Simulation summary

MoF3 adsorbed on Mo(110); detailed balance with unit sticking on optB88-vdW//rev-vdW-DF2 (remark: the same calculation in rev-vdW-DF2 missed its lab check on binding energies; some starts fell apart, so it may be short-lived); desorption rate constant at 200 °C, log10(k/s⁻¹) -26.3; desorption rate constant at 300 °C, log10(k/s⁻¹) -18.6; desorption rate constant at 400 °C, log10(k/s⁻¹) -13.2
SiI4 on Si-terminated tetragonal MoSi2(112); detailed balance with unit sticking on RPBE//rev-vdW-DF2 (remark: the same calculation in rev-vdW-DF2 missed its lab check on binding energies; an adsorbate has partly split; some starts fell apart, so it may be short-lived); desorption rate constant at 200 °C, log10(k/s⁻¹) 8.5; desorption rate constant at 300 °C, log10(k/s⁻¹) 9.7; desorption rate constant at 400 °C, log10(k/s⁻¹) 10.6
AlH2(CH3) adsorbed on Al-terminated Al3Ti(110); detailed balance with unit sticking on r2SCAN+rVV10//rev-vdW-DF2 (remark: the same calculation in rev-vdW-DF2 missed its lab check on binding energies); desorption rate constant at 200 °C, log10(k/s⁻¹) -5.3; desorption rate constant at 300 °C, log10(k/s⁻¹) -1.3; desorption rate constant at 400 °C, log10(k/s⁻¹) 1.4
BH2OC(CF3)(CHC(CF3)(O)) adsorbed on Ir(111); detailed balance with unit sticking on optB88-vdW//rev-vdW-DF2 (remark: the same calculation in rev-vdW-DF2 missed its lab check on binding energies; a bond is so stretched that an adsorbate may be little more than its pieces; some starts fell apart, so it may be short-lived); desorption rate constant at 200 °C, log10(k/s⁻¹) -1.7; desorption rate constant at 300 °C, log10(k/s⁻¹) 1.9; desorption rate constant at 400 °C, log10(k/s⁻¹) 4.4
SiCl4 adsorbate on the Ni/Si-terminated NiSi(111) facet; detailed balance with unit sticking on rev-vdW-DF2 (remark: this method missed its lab check on binding energies); desorption rate constant at 200 °C, log10(k/s⁻¹) 12.0; desorption rate constant at 300 °C, log10(k/s⁻¹) 12.5; desorption rate constant at 400 °C, log10(k/s⁻¹) 12.9
BH3 on Ru(0001); detailed balance with unit sticking on RPBE//rev-vdW-DF2 (remark: the same calculation in rev-vdW-DF2 missed its lab check on binding energies); desorption rate constant at 200 °C, log10(k/s⁻¹) -8.3; desorption rate constant at 300 °C, log10(k/s⁻¹) -3.9; desorption rate constant at 400 °C, log10(k/s⁻¹) -0.8
CH3NH2 adsorbed on Si/Ti-terminated C54-TiSi2(131) (axes a < b < c); detailed balance with unit sticking on optB88-vdW//rev-vdW-DF2 (remark: the same calculation in rev-vdW-DF2 missed its lab check on binding energies); desorption rate constant at 200 °C, log10(k/s⁻¹) -0.5; desorption rate constant at 300 °C, log10(k/s⁻¹) 2.3; desorption rate constant at 400 °C, log10(k/s⁻¹) 4.3
N2 adsorbed on W(110); detailed balance with unit sticking on rev-vdW-DF2 (remark: this method missed its lab check on binding energies); desorption rate constant at 200 °C, log10(k/s⁻¹) -1.6; desorption rate constant at 300 °C, log10(k/s⁻¹) 1.5; desorption rate constant at 400 °C, log10(k/s⁻¹) 3.6
HCN adsorbed on the Al-terminated Al3Ta(110) surface; detailed balance with unit sticking on rev-vdW-DF2 (remark: this method missed its lab check on binding energies); desorption rate constant at 200 °C, log10(k/s⁻¹) 3.3; desorption rate constant at 300 °C, log10(k/s⁻¹) 5.7; desorption rate constant at 400 °C, log10(k/s⁻¹) 7.4
CH3F adsorbate on the Co/Si-terminated CoSi(100) facet; detailed balance with unit sticking on optB88-vdW//rev-vdW-DF2 (remark: the same calculation in rev-vdW-DF2 missed its lab check on binding energies); desorption rate constant at 200 °C, log10(k/s⁻¹) 11.1; desorption rate constant at 300 °C, log10(k/s⁻¹) 11.7; desorption rate constant at 400 °C, log10(k/s⁻¹) 12.0